Computed values

In the lab, SnS2 (P-3m1) shows a formation enthalpy of -154 kJ/mol (298 K). Calculations on 2H-SnS2 (P-3m1) with revTPSS (remark: doubtful: it includes the strain energy of another functional's geometry) yield a formation energy of -0.48 eV per atom.
With LDA, we obtain for a two-dimensional structure of antimony selenide a formation energy of -0.18 eV per atom.
Calculations on SiGe (P-6m2) with PET-MAD-S 1.6 (machine-learned potential) yield a formation energy of 0.02 eV per atom.
With LDA, we obtain for PbSnO2 (P4mm, tetragonal) a formation energy of -1.33 eV per atom.
Calculations on VWN2 (P-6m2, hexagonal) with PET-MAD-S 1.6 (machine-learned potential) yield a formation energy of -0.85 eV per atom.
With MACE-MPA-0 (machine-learned potential), we obtain for Tm2CdS4 thiospinel a formation energy of -1.69 eV per atom.
With PBEsol, we obtain for ZrTi3Cr2N6 (P2/m) a formation energy of -1.45 eV per atom.
With PBEsol, we obtain for Ba2ZrTiO6 (P4/mmm, tetragonal) a formation energy of -3.30 eV per atom.
With PET-OMat-S (machine-learned potential), we obtain for Mg3AlSi8 (R-3m, rhombohedral) a formation energy of 0.09 eV per atom.
Calculations on a sheet of GeSb2Se2Te2 (R3m) (1 layer) with LDA (remark: doubtful: it includes the strain energy of another functional's geometry) yield a formation energy of -0.12 eV per atom.
With SevenNet-0 (machine-learned potential), we obtain for L12 Co3Pd a formation energy of 0.06 eV per atom.
With PBEsol, we obtain for SrCa3Pb12 (Im-3m) (remark: doubtful: it includes the strain energy of another functional's geometry) a formation energy of -0.36 eV per atom.
With revTPSS, we obtain for Ga2AlAs3 (Imm2, orthorhombic) (remark: doubtful: it includes the strain energy of another functional's geometry) a formation energy of -0.35 eV per atom.
Calculations on Ga3Te2Se (Cm) with LDA (remark: doubtful: it includes the strain energy of another functional's geometry) yield a formation energy of -0.38 eV per atom.
Calculations on Pt6Li3Pd (Pm, monoclinic) with LAK (remark: doubtful: it includes the strain energy of another functional's geometry) yield a formation energy of -0.38 eV per atom.
With LDA, we obtain for Sn2GeSiO8 (Imm2, orthorhombic) a formation energy of -2.11 eV per atom.
With PBE, we obtain for HfPtSi2 (Pmc21, orthorhombic) (remark: doubtful: it includes the strain energy of another functional's geometry) a formation energy of -0.54 eV per atom.
With PBE, we obtain for Zr2SnGeO8 (I-42m, tetragonal) (remark: doubtful: it includes the strain energy of another functional's geometry) a formation energy of -2.46 eV per atom.
Calculations on KNa5Au2O2 (I4/mmm, tetragonal) with PBEsol yield a formation energy of -0.75 eV per atom.
Calculations on IrPdSi2 (Pmn21, orthorhombic) with LDA (remark: doubtful: it includes the strain energy of another functional's geometry) yield a formation energy of -0.70 eV per atom.
Calculations on In2AlNP2 (P3m1) with LDA (remark: doubtful: it includes the strain energy of another functional's geometry) yield a formation energy of -0.23 eV per atom.
With RPBE, we obtain for Ba2TiHfO6 (Fm-3m, cubic) (remark: doubtful: it includes the strain energy of another functional's geometry) a formation energy of -3.02 eV per atom.
Experimentally, HfO2 (phase not stated) has a formation enthalpy of -1118 kJ/mol (298 K). Calculations on hafnium oxide (Pca21, orthorhombic) with SevenNet-l3i5 (machine-learned potential) yield a formation energy of -3.53 eV per atom.
Calculations on InAlPSb (P3m1, trigonal) with PBE yield a formation energy of -0.15 eV per atom.